Compound  Case  Method  Remark  Mg 2p3/2 core-level shift vs. Mg bonded to 10 C in gas-phase magnesocene [eV]
bare Ge(100), with buckled dimers (p(2×2))  Mg atom (bonded to 7 C, and to Ge of the surface) of intact adsorbed MgCp2, coverage 0.78 per nm²  PBEsol ΔSCF on r2SCAN+rVV10 geometries  not checked against measurements; partly dissociated, with a bond stretched by over 18%  -1.46